First-principles data

compound; symmetry; method; result
AgHf2IrTe4; Fd-3m; DFT (r2SCAN); "shear modulus G 10 GPa; elastic modulus 28 GPa"
Sr2NiTaO6; C2/c; r2SCAN+U; "calculated density 7.02 g/cm^3; E_hull (compound itself excluded from the hull) 28 meV atom⁻¹"